Calculated properties

- elemental silicon (Si) (Fd-3m), Au replacing Si at the 90° Lomer dislocation, Burgers vector 1/2⟨110⟩, line along ⟨110⟩, glide plane (001), core structure: 5/7 ring, one defect per 15.4 Å of line: dielectric-dependent r²SCAN hybrid on r²SCAN geometries (remark: the same calculation in r2SCAN missed its lab check; the crystal between the cell's cores is strongly sheared) binding energy to the dislocation (positive if they attract, Fermi level at mid-gap, charge -1 at the core and 0 in the bulk) 1.18 eV